We ran Tersoff (force field) on wurtzite BeO (P63mc) (+1% biaxial strain in the (10-10) plane) and found that its energy difference ΔE with respect to the unstrained lattice is 2.351 meV/atom and its average in-plane stress (σ_xx + σ_yy)/2 (tensile > 0) is 5.015 GPa. When indium antimonide-I (+1% isotropic strain within the (001) plane) is calculated with PET-OMAD-S+D3(BJ) (machine-learned potential), the energy difference ΔE with respect to the unstrained lattice is 0.969 meV/atom and the average in-plane stress (σ_xx + σ_yy)/2 (tensile > 0) is 0.494 GPa. When ordered NbAs0.5P0.5 (Pc) (+3.6% [100]/[010] shear strain) is calculated with DFT (PBEsol), the energy difference ΔE with respect to the unstrained lattice is 5.068 meV/atom and the τ is 2.794 GPa. When magnesium orthosilicate (Mg2SiO4) (Fd-3m) (uniaxial strain ε = -3% along [111]) is calculated with DFT (PBEsol), the energy difference ΔE with respect to the unstrained lattice is 8.612 meV/atom and the uniaxial stress σ (positive in tension) is -9.404 GPa. When ordered MgS0.5Se0.5 (I-42d) (-3% isotropic strain within the (001) plane) is calculated with PET-OMAD-S+D3(BJ) (machine-learned potential), the energy difference ΔE with respect to the unstrained lattice is 5.599 meV/atom and the average in-plane stress (σ_xx + σ_yy)/2 (tensile > 0) is -1.398 GPa. We ran PBEsol+D3 on ZnAlAsSe (R3m) (-1.5% isotropic strain within the (0001) plane) and found that its energy difference ΔE with respect to the unstrained lattice is 4.790 meV/atom and its average in-plane stress (σ_xx + σ_yy)/2 (tensile > 0) is -2.348 GPa. When MgCdHg4Te6 (P3m1) (+1.5% (0001) biaxial strain, out-of-plane dimension fixed) is calculated with r2SCAN meta-GGA, the energy difference ΔE with respect to the unstrained lattice is 4.362 meV/atom and the average in-plane stress (σ_xx + σ_yy)/2 (tensile > 0) is 1.271 GPa. We ran PET-OMat-S (machine-learned potential) on EuAgSeF (P4/nmm) (+3% uniaxial strain along [110]) and found that its energy difference ΔE with respect to the unstrained lattice is 3.308 meV/atom and its uniaxial stress σ (positive in tension) is 1.669 GPa.